{"compound": "AgCsKP", "space_group": "P2_1/m", "method": "r2SCAN+rVV10", "computed energy band gap [eV]": 1.32}
{"compound": "AsPt", "space_group": "P-3m1", "method": "r²SCAN", "N_5d(E_F) of Pt in states/(eV·Pt atom)": 0.20, "N_4s(E_F) of As in states/(eV·As atom)": 0.037, "N_4p(E_F) of As in states/(eV·As atom)": 0.39}